When KYHf2Te6 (Amm2) is calculated with MACE-MPA-0 (machine-learned potential) (remark: without LO-TO splitting), the top optical phonon is 160 cm-1.
When V3In2N (P4_132, no. 213) is calculated with PET-OMat-S (machine-learned potential) (remark: without LO-TO splitting), the top optical phonon is 441 cm-1.